First-principles data

Crystal, Symmetry, Functional, Result
CaY15O24, C2, r²SCAN, magnetisation μ0M 0.019 T; spin polarization at EF -78 %
Zr3Ni2CuAl3, #189, r²SCAN, average interband ε₂ between 800 and 2500 nm 37
CoNi3, #123, r²SCAN, ΔEf 0.00 eV/atom
ZrSnTe4, #36, r2SCAN+rVV10, single-crystal elastic constant C44 12.9 GPa; single-crystal elastic constant C55 19.0 GPa; single-crystal elastic constant C66 14.9 GPa